Computed values

compound, system, method, remark, result
"Ir(111), with a quarter layer of O in fcc hollows (2×2), after adsorbing 23.6 F per nm²", "reaction 1/2 F2(g) → F(surface), 1.02 nm² cell", r²SCAN+rVV10, "this method missed its lab check; a rebuilt layer, which a real surface needn't reach", "mean differential reaction energy over the range from zero to this coverage -2.11 eV; coverage-averaged reaction energy, 15.7 nm⁻² → this coverage -1.92 eV"
4H-silicon carbide, "vacancy on the silicon sublattice neighboring a substitutional vanadium impurity at the silicon site, first defect on the hexagonal (h) and second on the cubic (k) Si site, net magnetic moment 1 μB when the charge is 0 and 2 μB when it is -1", DD-r²SCAN, the same atoms are lower as another defect; the spin is unsure; may be a broken-symmetry spin state, charge-state transition level (0/1−) referenced to the VBM 1.78 eV; charge-state transition level (0/1−) under the CBM 1.73 eV